Computed values

When Sr3Ga2As4 [C2/m] is calculated with AM05, the density of states within about 0.4 eV of the Fermi energy is 0.102 states/eV per atom. We ran HSE06 on Al substituting for Fe (site 2 of 2) in MnFe6Ga [P-6m2] (1 in 18) and found that its density of states within about 0.4 eV of the Fermi energy is 0.345 states/eV per atom, its spin polarisation in the vicinity of the Fermi level is -33.86 %, its total magnetization of the cell is 58.21 μ_B and its largest local spin magnetic moment μ_spin is 3.826 μ_B. When a Cu_Ni center (9-fold site) in MgScNi [P31m] (site fraction 1/9) is calculated with HSE12, the density of states within about 0.4 eV of the Fermi energy is 0.568 states/eV per atom. We ran HISS on a Pb_Mo center in Mo3Ni [Pm-3n] (site fraction 1/24) and found that its density of states within about 0.4 eV of the Fermi energy is 0.681 states/eV per atom. We ran r²SCAN+SOC on a neutral C_i center in Y5Ge3 [Fmmm] (32 atoms/cell) and found that its density of states within about 0.4 eV of the Fermi energy is 0.678 states/eV per atom. When YHfCu4 [P4/mmm] is calculated with BEEF-vdW, the density of states within about 0.4 eV of the Fermi energy is 0.440 states/eV per atom. We ran PBEsol on Ca2YCu2 [P4/mbm] and found that its density of states within about 0.4 eV of the Fermi energy is 0.766 states/eV per atom. We ran PBEsol on InCu3O2 [Ibam] and found that its density of states within about 0.4 eV of the Fermi energy is 0.145 states/eV per atom, its Hill-averaged shear modulus GH is 4.32 GPa, its isotropic Young's modulus in the Voigt–Reuss–Hill (VRH) scheme is 12.78 GPa and its Poisson's ratio (Voigt–Reuss–Hill average) is 0.477. When a neutral Rh_Ru center in Ba2RuRhGe2 [P-4m2] (24 atoms/cell) is calculated with vdW-DF2, the density of states within about 0.4 eV of the Fermi energy is 0.597 states/eV per atom. We ran r2SCAN on Cu substituting for Ni in Pd5Ni4 [Immm] (25% Cu) and found that its density of states within about 0.4 eV of the Fermi energy is 0.835 states/eV per atom, its spin polarisation in the vicinity of the Fermi level is -61.07 %, its total magnetization of the cell is 4.096 μ_B and its largest local spin magnetic moment μ_spin is 1.049 μ_B. When a P_Te center in Hf5Te4 [I4/m] (site fraction 1/12) is calculated with r2SCAN, the density of states within about 0.4 eV of the Fermi energy is 0.578 states/eV per atom. We ran AM05 on La2BiO2 [I4/mmm] and found that its density of states within about 0.4 eV of the Fermi energy is 0.162 states/eV per atom. We ran MS-B86bl on a neutral C_i center in Fe3Co4 [I4/mmm] (35 atoms/cell) and found that its density of states within about 0.4 eV of the Fermi energy is 0.508 states/eV per atom, its spin polarisation in the vicinity of the Fermi level is -39.10 %, its total magnetization of the cell is 76.48 μ_B and its largest local spin magnetic moment μ_spin is 2.906 μ_B. When an Ag_Pd center (site 1 of 5) in Pd12CuIn3 [P4/mmm] (site fraction 1/24) is calculated with r2SCAN, the density of states within about 0.4 eV of the Fermi energy is 0.693 states/eV per atom. We ran r2SCAN on an O_N center (next to 3 Nb and 3 Zr) in ordered ZrTa0.5Nb1.5N3 [Pm] (site fraction 1/12) and found that its density of states within about 0.4 eV of the Fermi energy is 0.312 states/eV per atom. When Ni2SnAs [Pmmn] is calculated with rVV10, the density of states within about 0.4 eV of the Fermi energy is 0.527 states/eV per atom.